- TaNbV2O10 [Amm2], +1% biaxial strain in the (001) plane: PW91 (remark: doubtful) CBM effective mass 1.11 m_0
- ScIn2AlO6 [R3, no. 146]: LDA CBM effective mass 0.34 m_0